Computed values

compound, case, theory, remark, log10 of the bimolecular rate constant in cm³/(molecule·s) at 100 °C (high-pressure limit), log10 of the bimolecular rate constant in cm³/(molecule·s) at 200 °C (high-pressure limit), log10 of the bimolecular rate constant in cm³/(molecule·s) at 300 °C (high-pressure limit), log10 of the bimolecular rate constant in cm³/(molecule·s) at 400 °C (high-pressure limit)
In(CH3)3 + TiCl4 → In(CH3)2Cl + Ti(CH3)Cl3 (gas-phase ligand exchange), -, transition-state theory with Eckart tunneling on r²SCAN-D4//ωB97X-D3(BJ), "not checked against measurements; part of the path wasn't followed, so the barrier may be higher; overstated, as the saddle lies below the reactants", -15.9, -15.8, -15.7, -15.6
the gas-phase protolysis Ti(CH3)Cl3 + N2H4 → Ti(NH2NH)(CH3)Cl2 + HCl, -, transition-state theory with Eckart tunneling on CCSD(T)//ωB97X-D3(BJ), "the same calculation in ωB97M-V missed its lab check on rates; its basis overbinds saddles with such heavy atoms, so the barrier is probably too low", -16.0, -15.7, -15.4, -15.2
the gas-phase protolysis PtClI(CO)2 + HI → PtI2(CO)2 + HCl, -, transition-state theory with Eckart tunneling on PBE0-D3(BJ)//ωB97X-D3(BJ), the same calculation in ωB97M-V missed its lab check on rates, -18.7, -17.7, -17.0, -16.4
gas-phase ligand exchange Al(CH3CH(CH3)O)(CH3)2 + GeH4 → AlH(CH3)2 + GeH3OCH(CH3)2, -, transition-state theory with Eckart tunneling on PBE0-D3(BJ)//ωB97X-D3(BJ), "not checked against measurements; in ωB97M-V at 300 °C it's limited by the products' separation, so only an upper bound", -25.3, -21.6, -19.2, -17.9
homogeneous gas-phase protolytic reaction between VOCl3 and HCOOH producing VO(HCOO)Cl2 and HCl, -, transition-state theory with Eckart tunneling on ωB97M-V//ωB97X-D3(BJ), this method missed its lab check on rates, -19.1, -18.1, -17.4, -16.9
gas-phase protolysis MoH2Cp2 + (CH3)3CNH2 → MoH((CH3)3CNH)Cp2 + H2, -, transition-state theory with Eckart tunneling on r²SCAN-D4//ωB97X-D3(BJ), the same calculation in ωB97M-V missed its lab check on rates, -52.8, -44.9, -39.7, -36.0
formation of Pt(CH3)2(NH2)2(CO) from Pt(CH3)2(CO) and N2H4 by gas-phase oxidative addition, -, transition-state theory with Eckart tunneling on PBE0-D3(BJ)//ωB97X-D3(BJ), the same calculation in ωB97M-V missed its lab check on rates; spin-contaminated; may be far slower at low pressure, -33.9, -29.8, -27.1, -25.1
the gas-phase reaction Mo((CH3)3CN)2(N(CH3)2)2 + SiH3OH → Mo((CH3)3CN)2(N(CH3)2)(OSiH3) + HN(CH3)2, "second reactant: a molecular model of a lone silanol, in its smallest model; surface modeled: silica", transition-state theory with Eckart tunneling on PBE0-D3(BJ)//ωB97X-D3(BJ), "not checked against measurements; overstated, as the saddle lies below the reactants", -14.6, -14.9, -15.1, -15.2
Rh(CH2CHCH2)3 + Zn(C2H5)2 → Rh(CH2CHCH2)2(C2H5) + Zn(CH2CHCH2)(C2H5) (gas-phase ligand exchange), -, transition-state theory with Eckart tunneling on PW6B95-D3(BJ)//ωB97X-D3(BJ), "not checked against measurements; part of the path wasn't followed, so the barrier may be higher; a lower saddle may exist", -20.7, -19.9, -19.3, -18.9
homogeneous gas-phase protolytic reaction between Sn(CH3)4 and CH3SH producing Sn(CH3S)(CH3)3 and CH4, -, transition-state theory with Eckart tunneling on PBE0-D3(BJ)//ωB97X-D3(BJ), the same calculation in ωB97M-V missed its lab check on rates, -33.5, -29.5, -26.7, -24.7
homogeneous gas-phase protolytic reaction between SiH2I2 and (CH3)3CNH2 producing SiHI2NHC(CH3)3 and H2, -, transition-state theory with Eckart tunneling on r²SCAN-D4//ωB97X-D3(BJ), the same calculation in ωB97M-V missed its lab check on rates, -31.8, -28.7, -26.5, -24.9
gas-phase silylation Co(acac)2 + Si2H6 → Co(SiH3)(acac) + SiH3OC(CH3)(CHC(CH3)(O)), acac: acetylacetonate, transition-state theory with Eckart tunneling on r²SCAN-D4//ωB97X-D3(BJ), not checked against measurements, -29.2, -26.1, -24.1, -22.7
homogeneous gas-phase protolytic reaction between ZrClI3 and HI producing ZrI4 and HCl, -, transition-state theory with Eckart tunneling on PW6B95-D3(BJ)//ωB97X-D3(BJ), the same calculation in ωB97M-V missed its lab check on rates, -18.1, -17.1, -16.4, -15.9
gas-phase reaction of Rh(C2H4)2(acac) with HI to give RhH(C2H4)2(acac)I, acac: acetylacetonate, transition-state theory with Eckart tunneling on ωB97M-V//ωB97X-D3(BJ), "this method missed its lab check on rates; part of the path wasn't followed, so the barrier may be higher; may be far slower at low pressure", -16.2, -15.7, -15.3, -15.0
homogeneous gas reaction SiH(CH3)3 + CF3 → Si(CH3)3 + CHF3 (abstraction route), -, transition-state theory with Eckart tunneling on PW6B95-D3(BJ)//ωB97X-D3(BJ), -, -14.7, -14.5, -14.3, -14.1
homogeneous gas-phase protolytic reaction between RuO(NH2)F3 and NH3 producing RuO(NH2)2F2 and HF, -, transition-state theory with Eckart tunneling on PW6B95-D3(BJ)//ωB97X-D3(BJ), "the same calculation in ωB97M-V missed its lab check on rates; overstated, as the saddle lies below the reactants", -12.2, -12.6, -12.8, -12.9